crystal & space group & case & method & remark & E$_{surf}$ [J/m²] \\
\hline
AgCd$_2$AlO$_4$ & I$\bar{4}$2m, tetragonal & (100) facet, slab thickness = 12.6 Å & SG4 & doubtful: it includes the strain energy of another functional's geometry & 1.1 \\
Ir$_2$InO$_6$ & P$\bar{3}$1m, trigonal & (11$\bar{2}$0) facet, slab thickness = 10.2 Å & SevenNet-l3i5 (machine-learned potential) & doubtful: the cells may differ in a second way, such as a distortion that only some of them made, so their differences needn't come from the stated change & 1.2 \\
Ag7Cu3 & Amm2 & (010) surface, 4.0 Å film & r²SCAN & - & 1.1 \\
Fe$_3$Co$_2$Pd & P4/mmm, tetragonal & (110) facet, slab thickness = 3.8 Å & PBEsol+SOC & - & 2.4 \\
Ti$_6$Al$_2$O & P$\bar{3}$m1, trigonal & (0001) facet, slab thickness = 13.9 Å & vdW-DF-C09 & doubtful: it includes the strain energy of another functional's geometry & 2.7 \\
Hf$_2$Sb & I4/mmm, tetragonal & (001) facet, slab thickness = 4.7 Å & HSEsol & doubtful: it includes the strain energy of another functional's geometry & 2.5 \\
Ta$_2$Ni$_3$Zn & P6$_3$/mmc, hexagonal & (10$\bar{1}$0) facet, slab thickness = 4.2 Å & SevenNet-0 (machine-learned potential) & - & 2.2 \\
TaNbNi & Fddd, orthorhombic & (100) facet, slab thickness = 5.0 Å & MACE-MPA-0 (machine-learned potential) & - & 2.1 \\